We ran RPBE//rev-vdW-DF2 on the reaction RhH(CO)4(g) + 4 O3(g) → Rh(s) + 4 CO2(g) + 1/2 H2(g) + 4 O2(g) (remark: this method missed its lab check, putting depositions too far uphill) and found that its reaction energy without zero-point or thermal corrections is -15.96 eV, its reaction Gibbs energy at 200 °C with all gaseous species at partial pressures of 1 bar is -17.71 eV, its reaction Gibbs energy at 300 °C with all gaseous species at partial pressures of 1 bar is -18.10 eV and its reaction Gibbs energy at 400 °C with all gaseous species at partial pressures of 1 bar is -18.47 eV.

We ran r2SCAN+rVV10//rev-vdW-DF2 on the reaction IrCp(CO)2(g) + 29/4 O2(g) → Ir(s) + 7 CO2(g) + 5/2 H2O(g) (remark: this method missed its lab check, putting depositions too far uphill) and found that its reaction energy without zero-point or thermal corrections is -31.37 eV, its reaction Gibbs energy at 200 °C with all gaseous species at partial pressures of 1 bar is -31.60 eV, its reaction Gibbs energy at 300 °C with all gaseous species at partial pressures of 1 bar is -31.70 eV and its reaction Gibbs energy at 400 °C with all gaseous species at partial pressures of 1 bar is -31.80 eV.

We ran RPBE//rev-vdW-DF2 on the reaction RuCl2(CO)3(g) + 2 SiH(CH3)3(g) → Ru(s) + 2 SiCl(CH3)3(g) + 3 CO(g) + H2(g) (remark: this method missed its lab check, putting depositions too far uphill) and found that its reaction energy without zero-point or thermal corrections is 0.27 eV, its reaction Gibbs energy at 200 °C with all gaseous species at partial pressures of 1 bar is -1.75 eV, its reaction Gibbs energy at 300 °C with all gaseous species at partial pressures of 1 bar is -2.13 eV and its reaction Gibbs energy at 400 °C with all gaseous species at partial pressures of 1 bar is -2.50 eV.

We ran r2SCAN+rVV10//rev-vdW-DF2 on the reaction Ni(dmap)2(g) + 2 SiH4(g) → NiSi2(s) + CH3N(CH3)CH2C(CH3)O(g) + CH3CHCH2(g) + CH3NCH2(g) + 4 H2(g) + H2O(g) (dmap: 1-dimethylamino-2-propoxide) (remark: this method missed its lab check, putting depositions too far uphill) and found that its reaction energy without zero-point or thermal corrections is 0.51 eV, its reaction Gibbs energy at 200 °C with all gaseous species at partial pressures of 1 bar is -3.68 eV, its reaction Gibbs energy at 300 °C with all gaseous species at partial pressures of 1 bar is -4.47 eV and its reaction Gibbs energy at 400 °C with all gaseous species at partial pressures of 1 bar is -5.26 eV.

When the reaction Ir(acac)3(g) + Al(C2H5)3(g) → IrAl(s) + 3 CH2CCHCCH(g) + 3 C2H4(g) + 6 H2O(g) (acac: acetylacetonate) is calculated with r2SCAN+rVV10//rev-vdW-DF2 (remark: this method missed its lab check, putting depositions too far uphill), the reaction energy without zero-point or thermal corrections is 12.62 eV, the reaction Gibbs energy at 200 °C with all gaseous species at partial pressures of 1 bar is 3.94 eV, the reaction Gibbs energy at 300 °C with all gaseous species at partial pressures of 1 bar is 2.31 eV and the reaction Gibbs energy at 400 °C with all gaseous species at partial pressures of 1 bar is 0.69 eV.

When the reaction Sc(MeCp)3(g) + 3 Al(CH3)3(g) → Al3Sc(s) + 9/2 cyclo[C(CH2)CHCHCHCH](g) + 21/2 H2(g) is calculated with RPBE//rev-vdW-DF2 (remark: this method missed its lab check, putting depositions too far uphill), the reaction energy without zero-point or thermal corrections is 10.66 eV, the reaction Gibbs energy at 200 °C with all gaseous species at partial pressures of 1 bar is 3.22 eV, the reaction Gibbs energy at 300 °C with all gaseous species at partial pressures of 1 bar is 2.06 eV and the reaction Gibbs energy at 400 °C with all gaseous species at partial pressures of 1 bar is 0.88 eV.

We ran RPBE//rev-vdW-DF2 on the deposition of NbSi2(s) from NbI5(g) and 13/4 SiH2Cl2(g), releasing 5/4 SiI4(g) and 13/2 HCl(g) (remark: this method missed its lab check, putting depositions too far uphill) and found that its reaction energy without zero-point or thermal corrections is 3.19 eV, its reaction Gibbs energy at 200 °C with all gaseous species at partial pressures of 1 bar is 1.16 eV, its reaction Gibbs energy at 300 °C with all gaseous species at partial pressures of 1 bar is 0.76 eV and its reaction Gibbs energy at 400 °C with all gaseous species at partial pressures of 1 bar is 0.36 eV.

When the reaction MoO2I2(g) + H2O(g) → Mo(s) + 3/2 O2(g) + 2 HI(g) is calculated with optB88-vdW//rev-vdW-DF2 (remark: this method missed its lab check, putting depositions too far uphill), the reaction energy without zero-point or thermal corrections is 8.07 eV, the reaction Gibbs energy at 200 °C with all gaseous species at partial pressures of 1 bar is 6.92 eV, the reaction Gibbs energy at 300 °C with all gaseous species at partial pressures of 1 bar is 6.73 eV and the reaction Gibbs energy at 400 °C with all gaseous species at partial pressures of 1 bar is 6.54 eV.

When the reaction 1/5 Mo3Si(s) + MoCl4(g) → 8/5 MoCl2(s) + 1/5 SiCl4(g) is calculated with rev-vdW-DF2 (remark: this method missed its lab check, putting depositions too far uphill), the reaction energy without zero-point or thermal corrections is -2.30 eV, the reaction Gibbs energy at 200 °C with all gaseous species at partial pressures of 1 bar is -1.29 eV, the reaction Gibbs energy at 300 °C with all gaseous species at partial pressures of 1 bar is -1.09 eV and the reaction Gibbs energy at 400 °C with all gaseous species at partial pressures of 1 bar is -0.89 eV.

We ran optB88-vdW//rev-vdW-DF2 on the reaction MoO2Br2(g) + 5/2 Si2H6(g) → MoSi2(s) + SiBr2(g) + 2 SiO(g) + 15/2 H2(g) (remark: this method missed its lab check, putting depositions too far uphill) and found that its reaction energy without zero-point or thermal corrections is 1.46 eV, its reaction Gibbs energy at 200 °C with all gaseous species at partial pressures of 1 bar is -2.70 eV, its reaction Gibbs energy at 300 °C with all gaseous species at partial pressures of 1 bar is -3.48 eV and its reaction Gibbs energy at 400 °C with all gaseous species at partial pressures of 1 bar is -4.27 eV.

We ran RPBE//rev-vdW-DF2 on the reaction TiBr4(g) + 13/3 Al(CH3)3(g) + 13/2 H2(g) → Al3Ti(s) + 4/3 AlBr3(g) + 13 CH4(g) (remark: this method missed its lab check, putting depositions too far uphill) and found that its reaction energy without zero-point or thermal corrections is -9.81 eV, its reaction Gibbs energy at 200 °C with all gaseous species at partial pressures of 1 bar is -8.93 eV, its reaction Gibbs energy at 300 °C with all gaseous species at partial pressures of 1 bar is -8.97 eV and its reaction Gibbs energy at 400 °C with all gaseous species at partial pressures of 1 bar is -8.97 eV.

We ran optB88-vdW//rev-vdW-DF2 on the reaction 3 RhF6(g) + 17/2 SiH4(g) → Rh3Si4(s) + 9/2 SiF4(g) + 17 H2(g) (remark: this method missed its lab check, putting depositions too far uphill) and found that its reaction energy without zero-point or thermal corrections is -49.95 eV, its reaction Gibbs energy at 200 °C with all gaseous species at partial pressures of 1 bar is -55.19 eV, its reaction Gibbs energy at 300 °C with all gaseous species at partial pressures of 1 bar is -56.19 eV and its reaction Gibbs energy at 400 °C with all gaseous species at partial pressures of 1 bar is -57.22 eV.

When the reaction Ta(CH3O)5(g) + 3 Al(CH3)3(g) → Al3Ta(s) + 5 CO(g) + 3 H2(g) + 9 CH4(g) is calculated with r2SCAN+rVV10//rev-vdW-DF2 (remark: this method missed its lab check, putting depositions too far uphill), the reaction energy without zero-point or thermal corrections is 4.94 eV, the reaction Gibbs energy at 200 °C with all gaseous species at partial pressures of 1 bar is -3.24 eV, the reaction Gibbs energy at 300 °C with all gaseous species at partial pressures of 1 bar is -4.72 eV and the reaction Gibbs energy at 400 °C with all gaseous species at partial pressures of 1 bar is -6.17 eV.

We ran r2SCAN+rVV10//rev-vdW-DF2 on the reaction 2 Ni(tmeda)Cl2(g) + SiHCl3(g) + 3 H2(g) → Ni2Si(s) + 2 tmeda(g) + 7 HCl(g) (tmeda: tetramethylethylenediamine) (remark: this method missed its lab check, putting depositions too far uphill) and found that its reaction energy without zero-point or thermal corrections is 3.57 eV, its reaction Gibbs energy at 200 °C with all gaseous species at partial pressures of 1 bar is 0.90 eV, its reaction Gibbs energy at 300 °C with all gaseous species at partial pressures of 1 bar is 0.39 eV and its reaction Gibbs energy at 400 °C with all gaseous species at partial pressures of 1 bar is -0.12 eV.

We ran rev-vdW-DF2 on the reaction 10 Mo(s) + (CH3)3CNH2(g) → 4 Mo2C(s) + Mo2N(s) + 11/2 H2(g) (remark: not checked against measurements) and found that its reaction energy without zero-point or thermal corrections is -1.01 eV, its reaction Gibbs energy at 200 °C with all gaseous species at partial pressures of 1 bar is -4.74 eV, its reaction Gibbs energy at 300 °C with all gaseous species at partial pressures of 1 bar is -5.25 eV and its reaction Gibbs energy at 400 °C with all gaseous species at partial pressures of 1 bar is -5.78 eV.

When the reaction Co(Me-amd)2(g) + 2 SiH4(g) → CoSi2(s) + 2 CH3NC(CH3)NCH2(g) + 5 H2(g) (Me-amd: N,N'-dimethylacetamidinate) is calculated with r2SCAN+rVV10//rev-vdW-DF2 (remark: this method missed its lab check, putting depositions too far uphill), the reaction energy without zero-point or thermal corrections is 0.37 eV, the reaction Gibbs energy at 200 °C with all gaseous species at partial pressures of 1 bar is -2.20 eV, the reaction Gibbs energy at 300 °C with all gaseous species at partial pressures of 1 bar is -2.65 eV and the reaction Gibbs energy at 400 °C with all gaseous species at partial pressures of 1 bar is -3.11 eV.

When the reaction TiF4(g) + 2 Si2H6(g) → TiSi2(s) + 2 SiF2(g) + 6 H2(g) is calculated with rev-vdW-DF2 (remark: this method missed its lab check, putting depositions too far uphill), the reaction energy without zero-point or thermal corrections is 1.21 eV, the reaction Gibbs energy at 200 °C with all gaseous species at partial pressures of 1 bar is -1.75 eV, the reaction Gibbs energy at 300 °C with all gaseous species at partial pressures of 1 bar is -2.30 eV and the reaction Gibbs energy at 400 °C with all gaseous species at partial pressures of 1 bar is -2.86 eV.

When the reaction 1/2 [RhCl(PF3)2]2(g) + 4/3 Al(CH3)3(g) → RhAl(s) + 1/3 AlCl3(g) + 2 PF3(g) + 4 CH3(g) is calculated with optB88-vdW//rev-vdW-DF2 (remark: this method missed its lab check, putting depositions too far uphill), the reaction energy without zero-point or thermal corrections is 5.10 eV, the reaction Gibbs energy at 200 °C with all gaseous species at partial pressures of 1 bar is 1.58 eV, the reaction Gibbs energy at 300 °C with all gaseous species at partial pressures of 1 bar is 0.95 eV and the reaction Gibbs energy at 400 °C with all gaseous species at partial pressures of 1 bar is 0.33 eV.